crystal, system, functional, remark, log10 of the uptake rate ratio of Cu(111) to ZrO₂ at 150 °C
pristine Cu(111) against hydroxylated m-ZrO₂(-111) carrying 4.5 μ-OH per nm², "initial uptake of tetrakis(dimethylamido)zirconium after the inhibitor (dimethylamino)trimethylsilane (100 Pa; a full layer wherever it stays), precursor at 10 Pa", transition-state theory on rev-vdW-DF2//r2SCAN+rVV10 (no better than guessing on published processes), "this method missed its lab check on sticking probabilities; first steps on ideal surfaces, not a film's selectivity; this approach missed its lab check on selectivity", 50.2